DFT (r2SCAN) predicts that the tetragonal LaBa₄O₅(100) surface (space group I4) (t_film = 4.3 Å) has an E_surf of 0.59 J m⁻².
optB88-vdW gives the tetragonal CdS(101) surface (space group P4₂/mnm) (t_film = 10.7 Å) (remark: doubtful: it includes the strain energy of another functional's geometry) an E_surf of 0.53 J m⁻².
r²SCAN+SOC gives the orthorhombic Zn₂PdLaSi(100) surface (space group Imm2) (t_film = 8.5 Å) an E_surf of 1.16 J m⁻².
DFT (r2SCAN) predicts that the cubic PtRhScMg(110) surface (space group F4̄3m) (t_film = 8.9 Å) has an E_surf of 1.55 J m⁻².
DFT (PBEsol) predicts that the cubic Ba₂As(110) surface (space group Fm3̄m) (t_film = 8.2 Å) has an E_surf of 0.50 J m⁻².
MACE-MPA-0 (machine-learned potential) predicts that the hexagonal AlAgY(112̄0) surface (space group P6̄m2) (t_film = 9.1 Å) (remark: doubtful: the cells may differ in a second way, such as a distortion that only some of them made, so their differences needn't come from the stated change) has an E_surf of 1.07 J m⁻².
WC gives the monoclinic GaMgAs(001) surface (space group C2) (t_film = 15.0 Å) (remark: doubtful: it includes the strain energy of another functional's geometry) an E_surf of 0.42 J m⁻².
DFT (r2SCAN) gives the trigonal CaCsSbBr₆(112̄0) surface (space group P312) (t_film = 11.0 Å) an E_surf of 0.18 J m⁻².
PBEsol+U predicts that the monoclinic CrAgSrTe₃(010) surface (space group P2₁/m) (t_film = 8.4 Å) (remark: doubtful: it includes the strain energy of another functional's geometry) has an E_surf of 0.56 J m⁻².
DFT (PBEsol) predicts that the (110) surface of CoNiAs (space group F-43m) (5.7 Å film) has an E_surf of 1.59 J m⁻².
DFT (PBEsol) predicts that the rhombohedral ordered In₀.₅Al₀.₅Sb(112̄0) surface (space group R3m) (t_film = 4.5 Å) has an E_surf of 0.44 J m⁻².
hybrid DFT (HSE06) gives the tetragonal BeSr₃N₂O(110) surface (space group P4/mmm) (t_film = 5.3 Å) an E_surf of 0.53 J m⁻².
PET-OMat-S (machine-learned potential) gives the monoclinic InMg₆Ba₂(100) surface (space group C2/m) (t_film = 10.6 Å) an E_surf of 0.41 J m⁻².
SevenNet-0 (machine-learned potential) predicts that the tetragonal BiSc₂La₂Sb(100) surface (space group I4mm) (t_film = 9.0 Å) has an E_surf of 0.69 J m⁻².
PET-OMat-S (machine-learned potential) predicts that the (100) surface of YOs2Si2 (space group I4/mmm) (4.1 Å film) has an E_surf of 2.22 J m⁻².
DFT (r2SCAN) predicts that the tetragonal NiCuLaGe₂(100) surface (space group P4/nmm) (t_film = 8.4 Å) has an E_surf of 1.35 J m⁻².
r²SCAN+SOC predicts that the tetragonal GaGe₂Sb(110) surface (space group I4̄2d) (t_film = 8.4 Å) (remark: doubtful: it includes the strain energy of another functional's geometry) has an E_surf of 0.80 J m⁻².
DFT (PBEsol) predicts that the hexagonal Ag₃Pd(0001) surface (space group P6₃/mmc) (t_film = 11.6 Å) has an E_surf of 1.13 J m⁻².
MS0 gives the monoclinic AuPtCa₂(010) surface (space group P2₁/m) (t_film = 8.8 Å) (remark: doubtful: it includes the strain energy of another functional's geometry) an E_surf of 0.91 J m⁻².
PET-OMAD-S (machine-learned potential) gives the orthorhombic MoW₅Ta₆(010) surface (space group Immm) (t_film = 20.4 Å) an E_surf of 3.08 J m⁻².
DFT (PBEsol) predicts that the (010) surface of In2AlNP2 (space group Imm2) (5.9 Å film) has an E_surf of 0.95 J m⁻².
DFT (PBEsol) gives the hexagonal PdCa₂(101̄0) surface (space group P6̄2m) (t_film = 20.5 Å) an E_surf of 0.55 J m⁻².
PET-OMat-S (machine-learned potential) gives the (101) surface of V4MoMn5 (space group P4/mmm) (11.2 Å film) an E_surf of 3.14 J m⁻².
hybrid DFT (HSE06) predicts that the (110) surface of V2Rh3 (space group Immm) (6.5 Å film) (remark: doubtful: it includes the strain energy of another functional's geometry) has an E_surf of 2.24 J m⁻².